Simulation summary

| Compound | System | Method | Remark | Result |
|---|---|---|---|---|
| reaction SiH3CH3* → CH3* + SiH3* on Si-terminated NbSi2(10-12) precovered with 7.8 CH3 per nm² | periodic surface cell of 1.53 square nanometres | harmonic transition-state theory on r2SCAN+rVV10//rev-vdW-DF2 | the same calculation in rev-vdW-DF2 missed its lab check on clean surfaces' barriers; the surface itself rearranges; the barrier may be far too high, as the path may not begin at the reactant's lowest pose; the layer rearranges into a higher form than its reference, and a lower one may exist; may include a further rebuilding of the surface; only an estimate, as no saddle converged | log10 of the rate constant of the forward reaction in s⁻¹ at 200 °C -4.3; log10 of the rate constant of the forward reaction in s⁻¹ at 300 °C -1.9; log10 of the rate constant of the forward reaction in s⁻¹ at 400 °C -0.1 |
| bare monoclinic WO₃(001) substrate | ordered monolayer of the phosphonic acid C6H2F5O3P (R-PO(OH)2 → RPO3H* + H*, R = pentafluorophenyl, H* on a surface anion), 3.69 molecules/nm², 2 per cell | r2SCAN+rVV10 on rev-vdW-DF2 geometries | not checked against measurements; protons moved, so the layer isn't quite the equation's product | energy change per molecule on reaction of the gas with the uncoated surface (negative if energy is released) -2.42 eV |
| aqueous cleavage of the Si-O bond of SiF-O at a bridgehead of the cage Si(OSiH2O)3SiH (a cluster model of SiO2) by HF with H3O⁺ | 3 additional explicit water molecules, 1 M preassociated etchant, associative pathway | LC-ωPBE-D3(BJ)/SMD//B3LYP-D4 | this method missed its lab check; the change with temperature is unreliable | per-bond log10 TST rate (rate in s⁻¹) for 1 M preassociated etchant at T = 80 °C 0.8 |
| Tl-substituted 3C-SiC (F-43m) at a doping level of 1.5×10²¹ atoms/cm³ (3.12% of C lattice positions) | neutral dopants in a periodic supercell, undoped r2SCAN lattice parameters, without SOC | r²SCAN | not checked against measurements | doping-induced energy shift of the lowest VBM sublevel, majority spin -0.291 eV; spectral weight of the lowest level of the split valence band edge (majority spin) 80 %; doping-induced shift of the second-lowest level of the split valence band edge (majority spin) 1.637 eV; spectral weight of the second-lowest majority-spin level derived from the valence-band edge 15 % |